Simulation summary

Crystal  Space group  measured  Functional  Enthalpy of formation [eV per atom]
PbZnF6  R-3, #148  -  r2SCAN+rVV10  -2.13
K2Mn3S4  Ibam, #72  -  r2SCAN  -1.30
Ac2TlSb4  P-4m2, #115  -  r2SCAN+rVV10  -0.81
wurtzite MnO  P63mc  MnO (cubic, Fm-3m): formation enthalpy = -385 kJ/mol (298 K)  r2SCAN+U  -1.97